Calculated properties

Nb3ZrN4 [C2/m], same cell size and shape as Hf3ZrN4 by LDA -> electronic density of states near the Fermi level (within about 0.2 eV) 0.339 states/eV per atom
KLaSn2Se6 [P4/mmm], on the lattice of KLaSn2S6 by r²SCAN (remark: doubtful) -> electronic density of states near the Fermi level (within about 0.2 eV) 0.164 states/eV per atom
HfZr3CN3 [Amm2], [001] axis strained by -3.6%, remaining dimensions unchanged by PBE -> electronic density of states near the Fermi level (within about 0.2 eV) 0.263 states/eV per atom, strain energy Es 30.32 meV per atom, tension-positive uniaxial stress -23.68 GPa
cubic Laves phase lanthanum dialuminide [Fd-3m], under 3 GPa pressure by r²SCAN -> electronic density of states near the Fermi level (within about 0.2 eV) 0.544 states/eV per atom